First-principles data

[DFT-r2SCAN] HfAs₂O₇ [P2₁/c, monoclinic]: ΔHf = -2.08 eV atom⁻¹
[r2SCAN+rVV10] NiSb₂Se₄ [C2/m, monoclinic]: ΔHf = -0.30 eV atom⁻¹
[DFT-r2SCAN] yttrium platinum zinc germanide (Y₂Pt₃ZnGe₄) [P-4m2, tetragonal]: ΔHf = -0.86 eV atom⁻¹
[r2SCAN+rVV10] AsClF₂ [Ama2, orthorhombic]: ΔHf = -1.80 eV atom⁻¹
[DFT-r2SCAN] MnNi5Pt6 [Cmmm]: ΔHf = -0.23 eV atom⁻¹
[r2SCAN+rVV10] cesium silver scandium chloride (CsAgScCl₆) [C2, monoclinic]: ΔHf = -1.82 eV atom⁻¹
[r2SCAN+rVV10] barium lead protactinium sulfide (Ba₂PbPaS₆) [P2₁/c, monoclinic]: ΔHf = -1.75 eV atom⁻¹
[r2SCAN+rVV10] potassium plutonium hafnium selenide (K₂PuHfSe₄) [P2/m, monoclinic]: ΔHf = -1.65 eV atom⁻¹
[DFT-r2SCAN] lanthanum palladium silicide (La₂Pd₆Si) [P-3m1, trigonal]: ΔHf = -0.86 eV atom⁻¹
[DFT-r2SCAN] AgCuOTe [P4/nmm]: ΔHf = -0.27 eV atom⁻¹
[DFT-r2SCAN] BaF3 [Pmmn]: ΔHf = -3.14 eV atom⁻¹
[DFT-r2SCAN] sodium iron nickel arsenide (Na₂FeNiAs₂) [P-4m2, tetragonal]: ΔHf = -0.42 eV atom⁻¹
[r2SCAN+rVV10] SrCeBr6 [C2/c]: ΔHf = -1.96 eV atom⁻¹
[r2SCAN+U] Ho₂CuGe₄O₁₂ [P-1, triclinic]: ΔHf = -2.40 eV atom⁻¹
[DFT-r2SCAN] Sc-Ag-Zn compound ScAg₅Zn₆ [Immm, orthorhombic]: ΔHf = -0.08 eV atom⁻¹
[r2SCAN+U] MnAlO(PO₄) [P2₁/c, monoclinic]: ΔHf = -2.77 eV atom⁻¹
[DFT-r2SCAN] La-Ta-Ru compound LaTaRu [P4/nmm, tetragonal]: ΔHf = -0.22 eV atom⁻¹
[DFT-r2SCAN] Zr-Ta-Ga compound ZrTa₂Ga₂ [P4/mbm, tetragonal]: ΔHf = -0.37 eV atom⁻¹
[DFT-r2SCAN] hafnium palladium hydride (Hf₂PdH₂) [I4/mmm, tetragonal]: ΔHf = -0.55 eV atom⁻¹
[DFT-r2SCAN] rubidium strontium magnesium fluoride (Rb₃SrMg₂F₉) [P-3m1, trigonal]: ΔHf = -3.57 eV atom⁻¹
[r2SCAN+U] Fr₂Np₃O₈(TeO₃)₂ [P-1, triclinic]: ΔHf = -2.37 eV atom⁻¹
[DFT-r2SCAN] sodium thallium rhodium fluoride (NaTlRhF₆) [P4₂nm, tetragonal]: ΔHf = -2.11 eV atom⁻¹
[DFT-r2SCAN] palladium platinum antimonide (Pd₂Pt₄Sb) [P1, triclinic]: ΔHf = -0.16 eV atom⁻¹
[r2SCAN+rVV10] C₆H₇NS [Pc, monoclinic]: ΔHf = -0.06 eV atom⁻¹